| Formula | System | Functional | Remark | Result |
|---|---|---|---|---|
| Si(110) with adsorbed H covering the rest of the surface | band of the symmetric Si-H stretch of SiH3 bonded to Si (one mode per cell) at the reacting site before the step SiH3* → SiH* + H2(g) (at two bonded surface atoms (Si-SiH3 and Si-H)), 1.3 nm² cell | DFT (PBEsol) | not checked against measurements | out-of-plane IR intensity per cell 23 km/mol |
| α-cristobalite SiO₂(101) slab bearing 4.9 single silanols (≡Si-OH) per square nanometer of surface | band of the bend of OH bonded to Si (mixed with the motion of the slab's own bonds; Si-O stretch of OH bonded to Si; the higher in wavenumber of 2 such; 3 modes per cell) at the reacting site before the step O-H* + Mo(NtBu)2(NMe2)2 → O-Mo(NtBu)2(NMe2)* + HNMe2, 1.6 nm² cell | DFT (PBEsol) | not checked against measurements; rough, from few k-points | infrared band strength per cell, summed over the two in-plane axes 260 km/mol |